PBEsol run on W5Ta (No. 12), (100) surface plane, 19.0 Å thick film finished: E_surf = 4.38 J m-2
PBEsol run on V7Ti5 (No. 164), (10-10) surface plane, 4.3 Å thick film finished: E_surf = 2.24 J m-2
HSE06 run on Ga3AlBAs5 (Cm), (010) surface, 7.7 Å film finished: E_surf = 0.65 J m-2
GAM run on NiPt5Co4 (No. 123), (110) surface plane, 7.5 Å thick film (remark: doubtful: it includes the strain energy of another functional's geometry) finished: E_surf = 2.00 J m-2
SevenNet-l3i5 (machine-learned potential) run on scandium monoantimonide (No. 194), (11-20) surface plane, 8.2 Å thick film finished: E_surf = 1.01 J m-2
HSEsol run on ordered Hf0.5Ti0.5Ge2 (No. 12), (110) surface plane, 8.9 Å thick film (remark: doubtful: it includes the strain energy of another functional's geometry) finished: E_surf = 1.36 J m-2
r2SCAN+SOC run on Ca2PtPd (Fm-3m), (110) surface, 7.3 Å film finished: E_surf = 0.91 J m-2
r²SCAN run on GaNaSi (No. 194), (11-20) surface plane, 4.1 Å thick film finished: E_surf = 0.85 J m-2